CsLuS2O8 [#164] / RS-DDH / theoretical band gap Eg 9.70 eV